Calculated properties

According to PET-OMAD-S (machine-learned potential), cubic Na4H3I in #221 (remark: doubtful: the cell and its end members may not have kept one structure) has an enthalpy of mixing ΔH_mix from the Fm-3m end members NaI and NaH of 199.4 meV/atom.